YAlPAs (Pmm2), S substituting for P, 1 in 8 by r2SCAN => unit-cell edge length a 4.095 angstrom, cell length b 4.157 angstrom, c-axis lattice parameter 6.256 angstrom, average distance from the impurity site to the 4 nearest atoms 2.611 angstrom, lattice volume change on a per-atom basis -0.446 %
In4SnS8 (stannum indium sulfide) (R3m), Sb-on-S substitution (next to 2 In and 1 Sn), 1-in-16 replacement by LDA (remark: doubtful: it includes the strain energy of another functional's geometry) => substitutional energy 1.94 eV